Calculated properties

Compound  Space group  Method  Minimum optical phonon frequency ω_min at the Γ point (imaginary modes negative) [cm-1]
Cd4ZnTe5  Cm, monoclinic  bond-order (force field)  52.84
FeCoPd2  I4/mmm  PBEsol  124.0
V2MoCr  Fm-3m, cubic  PBEsol  245.2
Zr4BTe4  C2/m, monoclinic  PET-OMAD-S (machine-learned potential)  65.25
Ti5ZnGa2  I4/mmm, tetragonal  MACE-MPA-0 (machine-learned potential)  114.6
W6Mo  C2/m, monoclinic  EAM (force field)  94.34
Nb6MoRu  I4/mmm  SevenNet-0 (machine-learned potential)  66.15
Pd5Cu4  I4/mmm, tetragonal  PBEsol  110.6
W2S3Te  P2/m  PET-OMat-S+D3(BJ) (machine-learned potential)  21.62
La3Cu  Imm2, orthorhombic  PBEsol  47.44
Pb4SnSe2Te3  Imm2, orthorhombic  MACE-MPA-0 (machine-learned potential)  -82.28
Sc2CF2  P-3m1, trigonal  rVV10  178.7